formula, space group, theory, average net Bader charge per La atom [e], average net Bader charge per Ni atom [e], average net Bader charge per Rh atom [e], average net Bader charge per Al atom [e]
La2Ni8RhAl, Cmmm, r2SCAN, 1.45, -0.46, -0.69, 1.50